DFT results

Q: What does HSE06+D3(BJ) give for the neutral Li$_\text{i}$ defect in Hf$_{2}$ZrNb$_{2}$S$_{10}$ (space group P3m1) (45-atom supercell)?
A: The mean density of states in a window of roughly ±0.4 eV centred on E$_{F}$ is 0.317 states/eV per atom.

Q: What does DFT (r2SCAN) give for the (100) surface of Co3Ni2O8 (space group C2/m) (4.4 Å film)?
A: The workfunction is 5.60 eV.

Q: What does PBEsol+DMFT give for the (010) surface of Y2FeC2 (space group C2/m) (10.0 Å film)?
A: The long-time d-shell moment in the paramagnet (maximum over sites) is 0.904 μB, the max. instantaneous d moment is 1.942 μB and the effective mass enhancement is 1.891.

Q: What does DFT (r2SCAN) give for La$_{2}$PtSn$_{2}$ (space group C2/m)?
A: The E$_{form}$ is -1.05 eV atom⁻¹.

Q: What does DFT (PBEsol) give for a (110)-oriented ordered Hf$_{1.5}$Zr$_{0.5}$Pd surface (space group P4mm) (4.6 Å thick layer)?
A: The γ$_{surf}$ is 1.96 J m⁻².

Task: estimate the PET-OMAD-S (machine-learned potential) result for a neutral Rb vacancy in RbKCd2As2 (space group P-3m1) (24-atom cell, from the pure elements).
Answer: formation enthalpy 1.91 eV

Task: estimate the DFT (r2SCAN) result for a (110)-oriented MgScRhPt surface (space group F$\bar{4}$3m) (6.7 Å thick layer).
Answer: γ$_{surf}$ 1.58 J m⁻²

Task: estimate the DFT (r2SCAN) result for the Sc$_\text{Nb}$ defect in rock salt niobium carbide (1-in-16 replacement).
Answer: a 4.487 Å, average nearest-neighbor distance at the 6-coordinate dopant site 2.263 Å and relative variation of the volume per atom 0.369 %

Q: What does N12 give for Cu substituting for Ta in L12 TaCo3 (space group Pm-3m) (1 in 8)?
A: The mean density of states in a window of roughly ±0.4 eV centred on E$_{F}$ is 1.227 states/eV per atom, the spin polarization ratio near the Fermi energy is -35.85 %, the net spin magnetization integrated over the cell is 15.89 μB and the max. atomic spin moment m$_{s}$ is 0.896 μB.

Q: What does DFT (PBEsol) give for CaNi2O5 (space group Pmmn) (remark: doubtful)?
A: The lowest zone-centre optic mode frequency (negative when imaginary) is 69.99 cm⁻¹.

Task: estimate the DFT (r2SCAN) result for a (10$\bar{1}$0)-oriented AlGeO$_{3}$ surface (space group P$\bar{3}$1m) (12.6 Å thick layer).
Answer: γ$_{surf}$ 1.47 J m⁻²

Q: What does DFT (PBEsol) give for the (110) surface of CoPtCu (space group I4mm) (11.3 Å film)?
A: The workfunction is 5.10 eV.